Calculated properties

CsNa2AuO2 in Pnnm, orthorhombic by r2SCAN meta-GGA -> absolute value of the nuclear quadrupole coupling constant of sodium 7.18 MHz, highest Na NQR frequency 3.63 MHz, electric field gradient V_zz at O 11.0 ×10²¹ V/m², η of the EFG at O 0.01, absolute value of the nuclear quadrupole coupling constant of oxygen 6.80 MHz, highest O NQR frequency 2.04 MHz
BaCaSn2 in Cmcm, orthorhombic by r2SCAN meta-GGA -> absolute value of the nuclear quadrupole coupling constant of calcium 0.890 MHz, highest Ca NQR frequency 0.189 MHz, electric field gradient V_zz at Sn -19.1 ×10²¹ V/m², η of the EFG at Sn 0.64
Ba2H3Br in P-3m1, trigonal by r2SCAN meta-GGA -> absolute value of the nuclear quadrupole coupling constant of bromine 5.92 MHz, highest Br NQR frequency 2.96 MHz
VCoRhGe in I-4m2, tetragonal by r2SCAN meta-GGA -> absolute value of the nuclear quadrupole coupling constant of cobalt 1.97 MHz, highest Co NQR frequency 0.422 MHz, electric field gradient V_zz at Rh 1.24 ×10²¹ V/m², η of the EFG at Rh 0.00, electric field gradient V_zz at Ge 4.75 ×10²¹ V/m², η of the EFG at Ge 0.00
Ni6InAs in P4/mmm, tetragonal by r2SCAN meta-GGA -> absolute value of the nuclear quadrupole coupling constant of arsenic 11.9 MHz, highest As NQR frequency 5.95 MHz
SrPtIn2 in Cmcm, orthorhombic by r2SCAN meta-GGA -> absolute value of the nuclear quadrupole coupling constant of indium 170 MHz, highest In NQR frequency 28.2 MHz
HfZrS in P3m1 by r2SCAN meta-GGA -> absolute value of the nuclear quadrupole coupling constant of zirconium 4.54 MHz, highest Zr NQR frequency 1.36 MHz, electric field gradient V_zz at S -0.02 ×10²¹ V/m²
TcIBr3 in Cc, monoclinic by r2SCAN+rVV10 -> absolute value of the nuclear quadrupole coupling constant of iodine 822 MHz, highest I NQR frequency 243 MHz
MgMnB4 in P6/mmm, hexagonal by r2SCAN meta-GGA -> absolute value of the nuclear quadrupole coupling constant of manganese 17.8 MHz, highest Mn NQR frequency 5.33 MHz, electric field gradient V_zz at B 1.41 ×10²¹ V/m², η of the EFG at B 0.00, absolute value of the nuclear quadrupole coupling constant of boron 1.38 MHz, highest B NQR frequency 0.692 MHz
Ca2MgPt3Ge4 in P-4m2 by r2SCAN meta-GGA -> absolute value of the nuclear quadrupole coupling constant of magnesium 0.534 MHz, highest Mg NQR frequency 0.160 MHz
La2ScTiS6 in P21/c, monoclinic by r2SCAN meta-GGA -> absolute value of the nuclear quadrupole coupling constant of scandium 7.10 MHz, highest Sc NQR frequency 1.50 MHz, electric field gradient V_zz at Ti 5.35 ×10²¹ V/m², η of the EFG at Ti 0.64, absolute value of the nuclear quadrupole coupling constant of titanium 32.0 MHz, highest Ti NQR frequency 6.55 MHz
Ba2PdAu4Ga3 in P-4m2, tetragonal by r2SCAN meta-GGA -> absolute value of the nuclear quadrupole coupling constant of palladium 28.4 MHz, highest Pd NQR frequency 8.52 MHz